Formula & Space group & Functional & Result \\
\hline
half-Heusler TiIrAs & F-43m & GGA-PBEsol & hole effective mass mh* harmonically averaged over directions 0.419 mₑ; G_Hill 66.34 GPa; E_VRH 177.9 GPa; elastic stiffness c11 251.5 GPa; elastic stiffness c12 154.2 GPa \\
tetragonal barium radium lead fluoride (BaRaPb2F8) & P4/mmm & SCAN & hole effective mass mh* harmonically averaged over directions 2.933 mₑ \\